[r2SCAN] Cs2K2TeO5 (space group P42/mnm): magnetic moment per atom = 0.00 μB/atom